First-principles data

When Ni at the Σ13 symmetric tilt grain boundary of bcc Mo with boundary plane (510) and tilt axis [001] (one solute atom per 0.76 nm²) is calculated with RPBE (remark: the same calculation in r2SCAN missed its lab check), the segregation energy from a substitutional site in bulk Mo (negative if bound) (most stable site) is -1.37 eV.

When a regular Si-Si bond site in the near-interface region of SiO$_2$ on (001)-oriented Si$_{0.75}$Ge$_{0.25}$ pseudomorphically strained to Si (1.5 Å into the Si0.75Ge0.25 from interface 1, total charge 0, reaction: Si-Si + HF → Si-F + H-Si) is calculated with RPBE + transition-state theory with a kT/h prefactor (remark: one path at one site in one model; not checked against measurements), the log10 of the zero-point-corrected reverse rate per second (at 125 °C) is -6.6 and the log10 of the zero-point-corrected reverse rate per second (at 400 °C) is 1.6.

We ran r²SCAN on H at the coincidence interface of W(001) with TiN(001) (one solute atom per 0.80 nm², matched at 8:9 surface cells, rotated by 45°, TiN strained by -0.2% and -0.2%) (remark: this method missed its lab check; an idealized interface, with no sites tried inside the TiN) and found that its Rice-Wang change in the work of separation per solute atom (negative if embrittling) (solute on the W fracture surface) is -0.74 eV and its change in the work of separation per area (solute on the W fracture surface) is -0.15 J/m².

When the germanium–calcium complex (GeGa–CaGa) in wurtzite gallium mononitride (charge +1, spin 1/2, about C1 symmetry, nucleus: Ga with 4 N at 1.92 to 1.96 Å, 1.96 Å from the atom with the most spin, the lower in isotropic coupling's size of 2 such) is calculated with r2SCAN on HSE06 geometries (remark: the isotropic part lacks core polarization; in a test radical the isotropic part was over 25% off the all-electron value), the isotropic ⁶⁹Ga hyperfine coupling a is -92.2 MHz and the axial ⁶⁹Ga hyperfine coupling b (A∥ = a + 2b) is 2.22 MHz.

When an O atom (neighbours Zn at 1.96 Å (which has 5 O), Zn at 1.97 Å (4 O), In at 2.13 Å (6 O), In at 2.25 Å (6 O)) in amorphous In-Zn oxide (In:Zn = 1:2) (defect-free, quenched sample 5, 1 eV broadening, energy scale calibrated to ZnO's measured peak) is calculated with r2SCAN with a full core hole (remark: such values missed their lab check; a learned potential made the glass), the onset of the O K-edge absorption (where the cross-section reaches 0.25 Mb) is 531.80 eV, the centroid of the O K-edge absorption (over 528 to 548 eV) is 538.64 eV, the peak energy of the O K-edge absorption (1st of 3 peaks) is 534.4 eV, the peak energy of the O K-edge absorption (2nd of 3 peaks) is 536.4 eV and the peak energy of the O K-edge absorption (3rd of 3 peaks) is 541.9 eV.

We ran CCSD(T)//ωB97X-D3(BJ) on the gas-phase protolysis WOF4 + (CH3)2NNH2 → WO(CH3N(CH3)NH)F3 + HF (remark: the same calculation in ωB97M-V missed its lab check on activation energies; the saddle lies below the separated products; its basis overbinds saddles with such heavy atoms, so the barrier is probably too low) and found that its activation enthalpy at 298 K (from separated reactants, singlet path) is -28.4 kJ/mol.

When iron in an interstitial position (Fe$_\text{i}$) in cubic Zn$_4$SeS$_3$ (space group P$\bar{4}$3m) (an ordered alloy) is calculated with r2SCAN with HSE06 band edges (remark: a lower state may be missing; a further charge may be stable; a charge may not be stable), the highest stable charge is 3 e.

We ran rev-vdW-DF2 on the band of the rock of NH2 bonded to Si (one mode per cell) at the reacting site after the step N-H* + HfCl4 → N-HfCl3* + HCl on (0001)-oriented β-Si$_3$N$_4$ with 6.0 NH$_2$ and 6.0 NH surface species per nm² (1.5 nm² cell) (remark: not checked against measurements; the product may have lower forms; less sure, as it couples to atoms that were held) and found that its infrared intensity (per cell, field normal to the surface) is 0.8 km/mol.

When the gas-phase ion-pair formation e⁻ + SbMe2(OSiMe3) → SbMe2⁺ + OSiMe3⁻ + e⁻ is calculated with r2SCAN-D4//ωB97X-D3(BJ) (remark: not checked against measurements), the thermochemical threshold energy at 0 K is 8.36 eV.

When the zirconium–hafnium complex (ZrY–HfY) in bixbyite yttrium sesquioxide (charge 0, on the Y site with 6 O at 2.25 to 2.33 Å, atom: Zr with 5 O at 2.09 to 2.36 Å, part of the defect) is calculated with r2SCAN ΔSCF (remark: such values missed their lab check, which had only other elements), the core-level Zr 3d binding-energy shift (relative to Zr on Y's site at charge +1) is -1.95 eV, the initial-state part of the Zr 3d shift (relative to Zr on Y's site at charge +1) is -1.26 eV and the final-state (screening) part of the Zr 3d shift (relative to Zr on Y's site at charge +1) is -0.69 eV.

We ran RPBE on NiAl(110)/SiO$_2$(0001) coincidence interface (α-quartz, O-terminated), Mo on Ni site (one solute atom per 1.74 nm², matched at 15:8 surface cells, rotated by 30°, SiO2 strained by 2.9% and 0.8%) (remark: not checked against measurements; an idealized interface, with no sites tried inside the SiO2; the partner has distorted) and found that its segregation energy from a substitutional site in bulk NiAl (negative if bound) (most stable site) is -0.90 eV.

When a palladium-for-silicon substitution (PdSi) in 4H-carborundum (4H polytype, charge -1, spin 3/2, on the hexagonal site of Si, about C3v symmetry, nucleus: Si with 4 C at 1.87 to 1.89 Å, 6.18 Å from the atom with the most spin, mean of 3 alike) is calculated with DD-PBE0 on HSE06 geometries (remark: the isotropic part lacks core polarization), the isotropic ²⁹Si hyperfine coupling a is -2.34 MHz and the axial ²⁹Si hyperfine coupling b (A∥ = a + 2b) is -0.20 MHz.